Simulation summary

Formula  Space group  Functional  Excess enthalpy over a mechanical mixture of Pm-3m Ca<sub>3</sub>SnO and Pm-3m Ca<sub>3</sub>GeO [meV/atom]
Ca<sub>9</sub>Sn<sub>2</sub>GeO<sub>3</sub>  P-3m1, no. 164  PBE  2.679